Calculated properties

Al₈Pt₄MoTaTi₂ [Fmm2, no. 42] by vdW-DF3-opt1 (remark: doubtful: it includes the strain energy of another functional's geometry) -> energy of mixing from TiMoPt2Al4 and TiTaPt2Al4 in the Pmm2 structure 0.126 meV/atom